DFT results

According to DFT (PBEsol), a HgSb2(110) slab in I4_1/amd, #141 (thickness t = 8.2 Å) has a calculated band gap of 0.42 eV. At the DFT (PBEsol) level, a TaHf2Ge6(001) slab in C222, #21 (thickness t = 13.8 Å) shows a calculated band gap of 0.00 eV.